{"formula": "hydroxylated monoclinic HfO2(-111), with 2.3 terminal OH and 2.3 bridging OH per nm²", "case": "surface Hf atom (bonded to 6 O, and to O of the adsorbate; 1.6 Å below the adsorbate-free surface's top heavy atom; one of 3 alike) beside intact adsorbed Mo(CO)6, coverage 0.76 per nm²", "xc": "r2SCAN ΔSCF on r2SCAN+rVV10 geometries", "remark": "its lab check passed, but had no case like this; its calibration, in a metal, may not carry over; a bond of the surface opens; less sure for a transition metal in a compound", "core-level Hf 4f7/2 binding energy (from the vacuum level of the adsorbate-free surface, calibrated to one measured line) [eV]": 21.41}